First-principles data

| formula | case | theory | remark | substrate work function before coating [eV] |
|---|---|---|---|---|
| (111) face of bare copper | ordered monolayer of the amine C4H11N (R-NH2 → RNH2*, R = butyl), packing density 3.64 molecules/nm², 1 per supercell | optB88-vdW on rev-vdW-DF2 geometries | not checked against measurements; noisy by about 0.05 eV | 5.08 |